First-principles data

IrCoSi2 (P21), +3.6% biaxial strain in the (001) plane, other dimensions held by GGA-PBE -> calculated bandgap 0.00 eV
GaInN2 (P4/mmm), on the lattice of ScInN2 by GGA-PBEsol -> second-order elastic constant C13 105.8 GPa, second-order elastic constant C33 189.2 GPa, second-order elastic constant C44 131.1 GPa